DFT results

Q: What does r2SCAN+rVV10 give for C12H36Br2P4Tc in No. 121 (remark: has imaginary modes)?
A: The max. phonon frequency is 3163 1/cm.

Q: What does r2SCAN give for BiPtScO6 (bismuth platinum scandium oxide) in No. 102?
A: The max. phonon frequency is 723 1/cm, the DOS-weighted average phonon frequency ωav is 363 1/cm, the TD derived from the average phonon frequency is 697 K, the maximum phonon gap width Δω_max is 91 1/cm, the ZPE is 67.6 meV per atom and the specific heat capacity at constant volume cV (T = 298 K) is 0.312 J/g·K.

As measured, MgTe (phase not stated) has a zone-centre LO phonon of 292 cm⁻¹ (300 K, Raman spectroscopy).
Q: What does r2SCAN+rVV10 give for MgTe (magnesium telluride) in No. 160?
A: The max. phonon frequency is 292 1/cm, the highest zone-center longitudinal optical phonon frequency is 292 1/cm, the DOS-weighted average phonon frequency ωav is 160 1/cm, the TD derived from the average phonon frequency is 307 K, the maximum phonon gap width Δω_max is 107 1/cm and the ZPE is 29.8 meV per atom.

Task: estimate the r2SCAN+U result for MoV2SiO6 in No. 1.
Answer: max. phonon frequency 764 1/cm, highest zone-center longitudinal optical phonon frequency 760 1/cm, DOS-weighted average phonon frequency ωav 425 1/cm, TD derived from the average phonon frequency 815 K, maximum phonon gap width Δω_max 23 1/cm and ZPE 79.0 meV per atom